Computed values

compound, space group, case, functional, result
MnFePtNi3, Pmmm, 1 + 1 superlattice, PET-OMat-S (machine-learned potential), Voigt–Reuss–Hill shear modulus 68.12 GPa; Young's modulus E in the Hill approximation 180.8 GPa; isotropic Poisson ratio (VRH) 0.327; longitudinal wave velocity of the polycrystalline aggregate 4.947 km s⁻¹; aggregate shear-wave velocity VS 2.508 km s⁻¹; θD from elastic constants 362.4 K
Co4LiGaGe2, "P4/nmm, #129", 2 + 2 superlattice, PET-OMat-S (machine-learned potential), Voigt–Reuss–Hill shear modulus 65.39 GPa; Young's modulus E in the Hill approximation 172.2 GPa; isotropic Poisson ratio (VRH) 0.317; longitudinal wave velocity of the polycrystalline aggregate 5.449 km s⁻¹; aggregate shear-wave velocity VS 2.822 km s⁻¹; θD from elastic constants 415.8 K
UCuP2, "P4/nmm, #129", -, PET-OMat-S (machine-learned potential), Voigt–Reuss–Hill shear modulus 63.26 GPa; Young's modulus E in the Hill approximation 159.9 GPa; C11 198.2 GPa; C12 55.26 GPa; C13 86.54 GPa; C33 163.6 GPa
MgVIrZn, F-43m, -, LDA, Voigt–Reuss–Hill shear modulus 56.73 GPa; Young's modulus E in the Hill approximation 153.9 GPa; C11 215.4 GPa; C12 160.2 GPa; C44 91.47 GPa; highest phonon frequency at q = 0 for the cell used in the calculation 341.1 cm^-1